Computed values

crystal	space group	system	theory	remark	result
TaTiSiC3	P3m1, no. 156	-	DFT (LDA)	-	computed band gap 0.00 eV
AlB2-type titanium diboride	-	uniaxially strained by -0.75% along [11-20]	CHGNet 0.3.0 (machine-learned potential)	without LO-TO splitting	maximum zone-center phonon frequency (no LO-TO splitting) 725 cm⁻¹
AgCu2PS4	Pmn21, no. 31	uniaxially strained by +2.4% along [010]	DFT (PBEsol)	doubtful	ε(0) 11.0
InAl2PAs2	I-4m2, no. 119	uniaxially strained by -3% along [110]	AM05	-	computed E_g (direct) 1.135 eV
ordered Zr4Al0.5Ga0.5	P4/m, no. 83	-	DFT (PBEsol)	-	density of states within about 0.2 eV of the Fermi energy 1.217 states/eV per atom
Hf2TiSe3Te3	P3m1, no. 156	under 1.5 GPa pressure	r²SCAN+D3(BJ)	-	cell length a 3.752 Å; c 18.96 Å; density 7.360 g/cm³; mean NN distance 2.710 Å; shortest Hf–neighbor distance in the first coordination shell 2.640 Å; maximum first-shell bond length around hafnium 2.858 Å
CaAlAs	I4/mmm, no. 139	-	optB86b-vdW	without LO-TO splitting	maximum zone-center phonon frequency (no LO-TO splitting) 258 cm⁻¹
V3Al	P4/mmm, no. 123	(100)-plane biaxial strain: -2.4%	LAK	-	density of states within about 0.2 eV of the Fermi energy 0.748 states/eV per atom; average band velocity magnitude at E_F 2.806 10⁵ m/s